* 3C-SiC(001)-2×1 with the rest of the surface covered by H, reaction PH3(g) → PH2* + H* (dissociative adsorption) at the two atoms of one dimer (bare Si and bare Si), surface cell area 1.52 nm²: r2SCAN+rVV10 (remark: not checked against measurements) adsorption energy before reaction (negative if bound) -1.19 eV, reaction energy (from the separated reactants to the product) -3.26 eV